At the PET-OMat-S (machine-learned potential) level, ordered Hf0.5Ti0.5N [C2/m, no. 12] shows a lowest ω_opt(Γ) (< 0 if imaginary) of 118.3 cm⁻¹.